First-principles data

[ωB97M-V//ωB97X-D3(BJ)] gaseous Ni(SiHCl2)(acac), acac: acetylacetonate (remark: a ground state's spin is unsure): ΔE(singlet → triplet) = 2.6 kJ/mol
[r2SCAN-D4//ωB97X-D3(BJ)] gaseous Pt(NH2)3Cp (remark: a ground state's spin is unsure): ΔE(singlet → triplet) = -13.5 kJ/mol
[r2SCAN-D4//ωB97X-D3(BJ)] gaseous Mo(N(CH3)2)3I: ΔE(singlet → triplet) = 3.0 kJ/mol
[PW6B95-D3(BJ)//ωB97X-D3(BJ)] gaseous CoH(PF3)3: ΔE(singlet → triplet) = 20.4 kJ/mol